Calculated properties

Calculations on yttrium interstitial in amorphous LaAlO3 (charge state +2, averaged over the lowest-energy site in each cell) with DFT (r2SCAN) (remark: this method missed its lab check; a learned potential made the glass; charge or spin leaves the guest in some cells) yield a distance from Y to its nearest atom of 2.16 Å.